First-principles data

## MgCl2(10-14), ligand transfer Cl* + Zn(C2H5)2 → C2H5* + ZnCl(C2H5), which hands C2H5 to a top Mg atom (originally bonded to 5 Cl), 1.56 nm² cell
r2SCAN+rVV10 results
remark: the saddle may be that of another motion
C-Mg separation at the saddle point (bond formed in the reaction): 2.12 Å
Zn-Cl separation at the saddle point (bond formed in the reaction): 2.75 Å
r(Zn-C) at the TS, bond broken: 3.56 Å
Cl–Mg separation at the saddle point (shortest of 3 bonds broken in the reaction): 2.48 Å
length of the longest of 3 scissile Cl-Mg bonds in the transition-state geometry: 2.79 Å
lower limit of the imaginary vibrational frequency at the transition state: 25 cm-1